Simulation summary

When BaCaSnBiO₆ (space group F4̄3m) is calculated with OFR2, the mean density of states in a window of roughly ±0.2 eV centred on E_F is 0.105 states/eV per atom.

When MnPd4Ag (space group P-1) is calculated with HSE12s, the mean density of states in a window of roughly ±0.4 eV centred on E_F is 0.316 states/eV per atom and the largest local magnetic moment (spin contribution) is 4.585 μ_B.

When PdCuSn4 (space group P4/mmm) (-0.75% uniaxial strain along [001]) is calculated with r2SCAN, the lattice parameter a is 4.589 angstrom, the c lattice constant is 6.365 angstrom, the mass per unit volume is 7.989 g cm⁻³, the average nearest-neighbor distance is 2.786 angstrom, the distance from palladium to the closest atom in its first coordination shell is 2.802 angstrom and the maximum distance from Pd to its first-shell neighbors is 2.802 angstrom.

When D019 WCo3 (space group P63/mmc) (+1.6% biaxial strain in the (10-10) plane) is calculated with r2SCAN, the mean density of states in a window of roughly ±0.2 eV centred on E_F is 0.536 states/eV per atom, the degree of spin polarisation around E_F is 11.49 % and the largest local magnetic moment (spin contribution) is 0.907 μ_B.

We ran r2SCAN on La₂TaNbO₈ (space group C2) (+1.6% biaxial strain in (100), no Poisson relaxation) and found that its calculated band gap is 4.25 eV.

When BaAg₂AlSe₄ (space group I222) is calculated with r2SCAN, the mean density of states in a window of roughly ±0.2 eV centred on E_F is 0.354 states/eV per atom.

When In₂Al₂Ga₂Te₅Se (space group Cm) (uniaxial strain ε = +3% along [010]) is calculated with HSE06+D3, the average volume per atom is 32.4 Å³ per atom.

When CdZn2O3 (space group P3m1) is calculated with MACE-MPA-0 (machine-learned potential), the elastic constant C44 is 17.52 GPa, the ν_H is 0.385, the polycrystalline longitudinal sound velocity is 5.021 km s⁻¹, the transverse elastic wave velocity in the polycrystal is 2.169 km s⁻¹ and the θ_D^el is 303.9 K.

We ran GLLB-SC on Ca2ScAgS4 (space group P2/m) (+1.2% uniaxial strain along [100]) and found that its orientationally averaged effective hole mass (harmonic average) is 0.674 m_e.

When anti-ThCr2Si2-type Gd₂BiO₂ is calculated with r2SCAN, the net magnetic moment μ is 2.80 μB per atom.

When Cd₃AsCl₃ (space group Pm) is calculated with r2SCAN, the θ_D^el is 133.3 K.

We ran PBEsol+U on Na₂CuF₄ (space group P2₁/c) and found that its net magnetic moment μ is 0.14 μB per atom.